Computed values

## vacuum-separated Hf₀.₅Zr₀.₅O₂ (101) slab containing 6 cation planes and constructed from the tetragonal structure (space group P42/nmc), indexed on a 3.6 × 3.6 × 5.2 Å cell, Hf and Zr in alternate planes, bare, doped with 1 Sr for Hf and 1 O vacancy per 45 Å² cell, dopants in the second cation layer
PBEsol on r²SCAN+rVV10 geometries results
remark: not checked against measurements; the doped film is only metastable
energy to dissolve NaCl-structure SrO in the host and precipitate monoclinic HfO₂: -0.873 eV per Sr
vacuum-level offset of the doped film minus that of the undoped film (dopant-side face relative to the opposite face): -0.86 eV

## vacuum-separated ZrO₂ (101) slab containing 6 cation planes and constructed from the tetragonal structure (space group P42/nmc), indices referred to a 3.6 × 3.6 × 5.2 Å cell, clean surfaces, 1 Sr substituting for Zr and 1 O vacancy per 45 Å² surface cell, dopants in the top cation layer
PBEsol on r²SCAN+rVV10 geometries results
remark: not checked against measurements
energy to dissolve NaCl-structure SrO in the host and precipitate monoclinic ZrO₂: -1.745 eV per Sr
vacuum-level offset of the doped film minus that of the undoped film (dopant-side face relative to the opposite face): -0.78 eV